DFT results

formula & system & theory & remark & energy of mixing from Pt2SSe3 and Sn2SSe3 as such sheets [meV/atom] \\
\hline
SnPtSSe3 & sheet & LDA & doubtful: it includes the strain energy of another functional's geometry & -14.13 \\
SnPt$_3$S$_2$Se$_6$ & nanosheet & HSE03 & doubtful: it includes the strain energy of another functional's geometry & -8.931 \\